Task: estimate the transition-state theory on r2SCAN+rVV10 result for the etch step (*O)2(*S)SiF + HF(g) + HF(g) → (*O)2SiF2 + *SH + HF(g) (HF breaking the Si-S back bond, with a second HF as the proton's relay; S in place of one of the site's O neighbours) on α-cristobalite SiO2(101) with 4.9 single silanols per nm² (1.63 nm² cell) (remark: this method missed its lab check on barriers).
Answer: base-10 logarithm of the first-order rate constant in s⁻¹ for reaction of the adsorbed reactant at 25 °C -7.3, base-10 logarithm of the first-order rate constant in s⁻¹ for reaction of the adsorbed reactant at 250 °C 0.7 and base-10 logarithm of the first-order rate constant in s⁻¹ for reaction of the adsorbed reactant at 600 °C 4.9

Q: What does transition-state theory on ωB97M-V//r2SCAN+rVV10 give for the reaction AlMe2* → AlMe* + Me* (further dissociation; following AlMe3 → AlMe2* + Me*; the grafted Al is bonded to two O of the surface) on bare amorphous InGaZnO4 (surface supercell of 1.16 nm²) (remark: not checked against measurements; one patch of a glass that a learned potential made)?
A: The common logarithm of the reaction rate constant over the barrier (s⁻¹) at T = 100 °C is 8.4, the common logarithm of the reaction rate constant over the barrier (s⁻¹) at T = 200 °C is 9.4, the common logarithm of the reaction rate constant over the barrier (s⁻¹) at T = 300 °C is 9.9 and the common logarithm of the reaction rate constant over the barrier (s⁻¹) at T = 400 °C is 10.4.

Q: What does transition-state theory on HSE06-D3(BJ)//r2SCAN+rVV10 give for the reaction SiH2* → SiH* + H* (decomposition of an adsorbed fragment; the group's H moves to a surface Si atom that is bonded to its site) bridging neighbouring atoms of two dimers in one row (Si and Si) on otherwise clean Si(001)-2×1, with one P atom in the nearest like top site that isn't bonded to the site (2.36 nm² cell) (remark: r2SCAN+rVV10 missed its lab check on barriers)?
A: The common logarithm of the reaction rate constant over the barrier (s⁻¹) at T = 400 °C is 5.2, the common logarithm of the reaction rate constant over the barrier (s⁻¹) at T = 600 °C is 7.1, the common logarithm of the reaction rate constant over the barrier (s⁻¹) at T = 800 °C is 8.3 and the common logarithm of the reaction rate constant over the barrier (s⁻¹) at T = 1000 °C is 9.1.

Task: estimate the transition-state theory on rev-vdW-DF2//r2SCAN+rVV10 result for the reaction Si-H* + MoOCl4 → Si-MoOCl3* + HCl (ligand exchange on a hydrogen-ended surface) on Si(100)-(2×1), with one H on each dimer atom (1.18 nm² cell) (remark: not checked against measurements; a higher saddle may lie on the way; a more strongly bound state lies off this path; the path was followed in a higher electronic state).
Answer: log₁₀ of the first-order rate constant for reaction from the adsorbed state, in s⁻¹, at 100 °C -1.1, log₁₀ of the first-order rate constant for reaction from the adsorbed state, in s⁻¹, at 200 °C 1.7, log₁₀ of the first-order rate constant for reaction from the adsorbed state, in s⁻¹, at 300 °C 3.6 and log₁₀ of the first-order rate constant for reaction from the adsorbed state, in s⁻¹, at 400 °C 4.9

Q: What does transition-state theory on rev-vdW-DF2//r2SCAN+rVV10 give for the reaction Si2H6(g) → SiH3* + SiH3* (dissociative adsorption) at the two atoms of one dimer (bare Si and bare Si) on Si₀.₇₅Ge₀.₂₅(001)-2×1 with co-adsorbed H on surrounding sites (surface supercell of 2.41 nm²) (remark: r2SCAN+rVV10 missed its lab check on barriers; one random arrangement of the alloy)?
A: The log₁₀ of the first-order rate constant for reaction from the adsorbed state, in s⁻¹, at 800 °C is 10.4 and the log₁₀ of the first-order rate constant for reaction from the adsorbed state, in s⁻¹, at 1000 °C is 10.7.

Task: estimate the transition-state theory on ωB97M-V//r2SCAN+rVV10 result for the reaction Cl* + H* → HCl(g) (recombinative desorption) with one atom from each of two neighbouring top atoms that aren't dimerised (SiH-Cl and SiH-H) on otherwise H-covered Ge(001)-2×1, with its top layer of Si (2.56 nm² cell) (remark: r2SCAN+rVV10 missed its lab check on barriers; a lower path may exist).
Answer: common logarithm of the reaction rate constant over the barrier (s⁻¹) at T = 300 °C -7.9, common logarithm of the reaction rate constant over the barrier (s⁻¹) at T = 400 °C -4.8 and common logarithm of the reaction rate constant over the barrier (s⁻¹) at T = 500 °C -2.5

Q: What does transition-state theory on rev-vdW-DF2//r2SCAN+rVV10 give for the etch step *Ni + *F → NiF(g) (the Ni is an adatom, and takes F from the terrace) on NiAl(110) at a terrace F density of 1.1 per nm² (cell area 0.92 nm²) (remark: not checked against measurements; another form of the site takes a further ligand with no barrier; its electronic state is in doubt; the products lie above the transition state)?
A: The log10(k [s⁻¹]) of the activated step at 25 °C is 9.7, the log10(k [s⁻¹]) of the activated step at 250 °C is 10.8 and the log10(k [s⁻¹]) of the activated step at 600 °C is 11.4.

Task: estimate the transition-state theory on ωB97M-V//r2SCAN+rVV10 result for the ligand transfer O* + SOCl2 → O-SOCl* + Cl*, which hands Cl to a top Zr atom (originally bonded to 6 O) on bare (1̄11) surface of monoclinic ZrO₂ (cell area 1.33 nm²) (remark: not checked against measurements; the ligand ends on another atom).
Answer: log10 of the first-order rate constant in s⁻¹ for reaction of the adsorbed reactant at 150 °C 11.4, log10 of the first-order rate constant in s⁻¹ for reaction of the adsorbed reactant at 250 °C 11.6 and log10 of the first-order rate constant in s⁻¹ for reaction of the adsorbed reactant at 350 °C 11.7

Q: What does transition-state theory on ωB97M-V//r2SCAN+rVV10 give for the reaction Cl* + H* → HCl(g) (recombinative desorption; both atoms leave one Ge atom) with both atoms from the first of two neighbouring top atoms that aren't dimerised (GeH-Cl and GeH-H) on otherwise H-covered Ge(001)-2×1, strained by −3.0% in its plane (2.41 nm² cell) (remark: r2SCAN+rVV10 missed its lab check on barriers)?
A: The common logarithm of the reaction rate constant over the barrier (s⁻¹) at T = 300 °C is -4.6, the common logarithm of the reaction rate constant over the barrier (s⁻¹) at T = 400 °C is -1.9 and the common logarithm of the reaction rate constant over the barrier (s⁻¹) at T = 500 °C is 0.2.

Q: What does transition-state theory on r2SCAN+rVV10 give for the reaction Al (adatom) + Si (top layer) → Al (top layer) + Si (adatom) (an adatom's exchange into the top layer) on clean Si₀.₇₅Ge₀.₂₅(001)-(2×1) strained to Si (−1.0%) (surface supercell of 2.36 nm²) (remark: not checked against measurements; one random arrangement of the alloy)?
A: The common logarithm of the reaction rate constant over the barrier (s⁻¹) at T = 400 °C is 2.6, the common logarithm of the reaction rate constant over the barrier (s⁻¹) at T = 600 °C is 5.0, the common logarithm of the reaction rate constant over the barrier (s⁻¹) at T = 800 °C is 6.4 and the common logarithm of the reaction rate constant over the barrier (s⁻¹) at T = 1000 °C is 7.5.

Q: What does transition-state theory on rev-vdW-DF2//r2SCAN+rVV10 give for the ligand transfer F* + Si(CH3)4 → CH3* + SiF(CH3)3, which hands CH3 to a top Zr atom (originally bonded to 6 F) on β-phase ZrF₄(100) (cell area 1.54 nm²) (remark: r2SCAN+rVV10 missed its lab check on barriers; a lower path may exist)?
A: The log10 of the first-order rate constant in s⁻¹ for reaction of the adsorbed reactant at 150 °C is -6.1, the log10 of the first-order rate constant in s⁻¹ for reaction of the adsorbed reactant at 250 °C is -2.7 and the log10 of the first-order rate constant in s⁻¹ for reaction of the adsorbed reactant at 350 °C is -0.5.

Q: What does transition-state theory on HSE06-D3(BJ)//r2SCAN+rVV10 give for the reaction SiH4(g) → SiH3* + H* (dissociative adsorption) at the two atoms of one dimer (bare Si and bare Si) on clean Si(001)-2×1 with a single C atom at the nearest non-bonded equivalent surface site (surface supercell of 2.36 nm²) (remark: r2SCAN+rVV10 missed its lab check on barriers)?
A: The log₁₀ of the first-order rate constant for reaction from the adsorbed state, in s⁻¹, at 800 °C is 11.0 and the log₁₀ of the first-order rate constant for reaction from the adsorbed state, in s⁻¹, at 1000 °C is 11.2.

Q: What does transition-state theory on RPBE//r2SCAN+rVV10 give for the reaction Ru(dmbd)(CO)3 → Ru(dmbd)(CO)2* + CO* (dissociative adsorption; dmbd = 2,3-dimethylbutadiene) on adsorbate-free W(110) (surface supercell of 1.13 nm²) (remark: r2SCAN+rVV10 missed its lab check on barriers)?
A: The log₁₀ of the first-order rate constant for reaction from the adsorbed state, in s⁻¹, at 100 °C is 6.1, the log₁₀ of the first-order rate constant for reaction from the adsorbed state, in s⁻¹, at 200 °C is 7.6, the log₁₀ of the first-order rate constant for reaction from the adsorbed state, in s⁻¹, at 300 °C is 8.5 and the log₁₀ of the first-order rate constant for reaction from the adsorbed state, in s⁻¹, at 400 °C is 9.2.

Q: What does transition-state theory on r2SCAN+rVV10 give for the reaction Sn (adatom) + Ga (top layer) → Sn (top layer) + Ga (adatom) (an adatom's exchange into the top layer) on clean GaAs (110) (surface supercell of 1.35 nm²) (remark: not checked against measurements)?
A: The common logarithm of the reaction rate constant over the barrier (s⁻¹) at T = 400 °C is 3.8, the common logarithm of the reaction rate constant over the barrier (s⁻¹) at T = 550 °C is 5.5 and the common logarithm of the reaction rate constant over the barrier (s⁻¹) at T = 700 °C is 6.7.

Q: What does transition-state theory on RPBE//r2SCAN+rVV10 give for the reaction NMe2* → MeN=CH2* + H* (ligand's decomposition on a metal; following HNMe2 → NMe2* + H) on adsorbate-free Mo(110) (surface supercell of 1.12 nm²)?
A: The common logarithm of the reaction rate constant over the barrier (s⁻¹) at T = 100 °C is 5.7, the common logarithm of the reaction rate constant over the barrier (s⁻¹) at T = 200 °C is 7.2, the common logarithm of the reaction rate constant over the barrier (s⁻¹) at T = 300 °C is 8.2 and the common logarithm of the reaction rate constant over the barrier (s⁻¹) at T = 400 °C is 8.9.

Task: estimate the transition-state theory on rev-vdW-DF2//r2SCAN+rVV10 result for the reaction Si2H6(g) → SiH3* + SiH3* (dissociative adsorption) at the two atoms of one dimer (bare Si and bare Si) on otherwise H-covered Si(001)-2×1, with one Sb atom just under the site (2.36 nm² cell) (remark: r2SCAN+rVV10 missed its lab check on barriers; a lower path may exist).
Answer: log₁₀ of the first-order rate constant for reaction from the adsorbed state, in s⁻¹, at 800 °C 6.1 and log₁₀ of the first-order rate constant for reaction from the adsorbed state, in s⁻¹, at 1000 °C 7.0